crystal; case; functional; remark; mean ICOHP per Cl–Ag bond for Cl adsorbed in an fcc hollow and coordinated to 3 Ag [eV]; average ICOBI(Cl–Ag) (added Cl at fcc site, bound to 3 Ag)
Cl-covered Ag(111) at a coverage of 1.2 Cl atoms/nm², starting from the clean surface; 0.86 nm² cell; r2SCAN+rVV10; from a provisional projection; -0.89; 0.14